First-principles data

r2SCAN+U+rVV10 run on zinc molybdate in C2/m, monoclinic, (110) surface finished: valence band maximum below the vacuum level = 7.4 eV
r²SCAN run on Mn₈CoNi₉Al₁₈ in C2/m, monoclinic finished: theoretical E_gap = 0.0 eV
the study of doping limits (r2SCAN, against HSE06's band edges) run on foordite tin niobate finished: n-type pinning energy below the CBM = 0.33 eV
r²SCAN run on lutetium stannate in Fd-3m, cubic, (110) surface finished: surface energy = 2.0 J m-2